Simulation summary

With PBE+D3, we obtain for the (010) surface plane of monoclinic GeSi2N4 in P21/m (4.4 Å slab) an E_vac − E_VBM of 5.82 eV.
Calculations on a sheet of CdCl2-type CoCl2 in R-3m (4 layers) with hybrid DFT (HSE06) yield an E_vac − E_VBM of 8.23 eV.
With DFT-PBE, we obtain for the (010) surface plane of orthorhombic SnGeSi4 in Imm2 (H-terminated 8.0 Å slab) an E_vac − E_VBM of 4.48 eV.
With r²SCAN+D3(BJ), we obtain for the (010) surface plane of orthorhombic InAl2P2As in Imm2 (12.0 Å slab) an E_vac − E_VBM of 5.46 eV.
Calculations on the (110) surface plane of orthorhombic GaAlAs2 in Pmn21 (3.6 Å slab) with DFT-PBEsol yield an E_vac − E_VBM of 5.05 eV.
Calculations on the (11-20) surface plane of trigonal PbSiC2 in P3m1 (6.8 Å slab) with PBE+D3(BJ) yield an E_vac − E_VBM of 4.87 eV.
Calculations on the (100) surface of GeSiO4 in P-421m (4.3 Å film) with HSE06@PBE yield an E_vac − E_VBM of 10.02 eV.
Calculations on the (10-10) surface plane of alpha-beryllium oxide (7.0 Å slab) with AM05 yield an E_vac − E_VBM of 7.45 eV.